- Ti(NMe2)4 adsorbed on bare NiAl(110), coverage 1.08 per nm², intact: rev-vdW-DF2 closest bonding distance of adsorbate N to surface Al 2.00 Å
- SiH3(NiPr2) adsorbed on a bare AlN(10-10) slab, non-dissociative adsorption, θ = 1.08 nm⁻²: r2SCAN+rVV10 (remark: at best metastable, as a reacted form is lower in r2SCAN+rVV10) closest bonding distance of adsorbate N to surface Al 2.21 Å, largest change in d(Si–N) from the free to the adsorbed molecule 0.077 Å, largest change in d(C–N) from the free to the adsorbed molecule 0.063 Å, largest change in d(Si–H) from the free to the adsorbed molecule -0.033 Å
- NH(ads) on RuAl(100) with Al termination: rev-vdW-DF2 shortest interfacial N–Al bond, adsorbate N to surface Al 1.88 Å, intra-adsorbate N–H bond length 1.03 Å
- HMe-amd adsorbed on Al/Rh-terminated RhAl(110), HMe-amd: N,N'-dimethylacetamidine: rev-vdW-DF2 shortest interfacial N–Al bond, adsorbate N to surface Al 1.91 Å, shortest interfacial N–Rh bond, adsorbate N to surface Rh 2.41 Å, shortest interfacial C–Rh bond, adsorbate C to surface Rh 2.11 Å, longest intra-adsorbate C-N bond length 1.55 Å, d_C–C of the adsorbed species 1.53 Å
- N atom adsorbed on an otherwise clean α-Al2O3(0001) slab, adsorbate loading of 0.73 per nm²: r2SCAN+rVV10 closest bonding distance of adsorbate N to surface Al 1.89 Å, closest bonding distance of adsorbate N to surface O 1.50 Å
- CH3NH(ads) on Al3Ta(110) with Al termination: rev-vdW-DF2 shortest interfacial N–Al bond, adsorbate N to surface Al 2.00 Å, intra-adsorbate C–H bond length 1.10 Å, intra-adsorbate C–N bond length 1.48 Å, intra-adsorbate N–H bond length 1.03 Å
- Al(111) with adsorbed NH2 and no other surface species or termination layer, non-dissociative adsorption, θ = 0.91 nm⁻²: rev-vdW-DF2 closest bonding distance of adsorbate N to surface Al 2.01 Å
- N(CH3)2(ads) on CoAl(110) with Al/Co termination: rev-vdW-DF2 shortest interfacial N–Al bond, adsorbate N to surface Al 1.97 Å, shortest interfacial N–Co bond, adsorbate N to surface Co 2.05 Å, shortest interfacial H–Co bond, adsorbate H to surface Co 1.80 Å, longest intra-adsorbate C-H bond length 1.14 Å, intra-adsorbate C–N bond length 1.47 Å
- NH(ads) on Al-terminated CuAl2(001), θ phase: rev-vdW-DF2 shortest interfacial N–Al bond, adsorbate N to surface Al 1.93 Å, intra-adsorbate N–H bond length 1.03 Å